* Rb4KH5 in R-3m: DFT-r2SCAN static dielectric constant ε0 7.5
* Y4AsSbBi2 in P2/m, in the unit cell of Sc4AsSbBi2: DFT-HSE06 calculated band gap 0.00 eV